rocksalt SrTe (Fm-3m), (110) slab, 11.9 Å film
functional: HSE06+D3(BJ)
ionization energy: 4.5 eV

rocksalt CsCl, (001) slab, 10.4 Å film
functional: LDA
ionization energy: 5.9 eV
experimental value: CsCl (Pm-3m): ionisation energy 7.71 eV (photoelectric threshold)

Pb2Si3C5 (C2), (100) slab, 3.7 Å film
functional: PBE
ionization energy: 4.0 eV

Ga2AlP2As (P3m1), (11-20) slab, 7.8 Å film
functional: PBE+D3
ionization energy: 5.3 eV

ordered Hf0.5Zr0.5O2 (P21/c), (001) slab, 10.8 Å film
functional: SCAN
ionization energy: 6.8 eV

cubic InP (F-43m), (110) slab, 10.4 Å film
functional: PBE
ionization energy: 5.2 eV
experimental value: ionisation energy 5.69 eV (zincblende, (110) face, 300 K, photoemission)

ordered Ga0.25Al0.75P0.75As0.25 (R3m), (11-20) slab, 5.8 Å film
functional: LDA
ionization energy: 5.7 eV

SbAsO4, sheet
functional: HSE06@PBE
ionization energy: 7.5 eV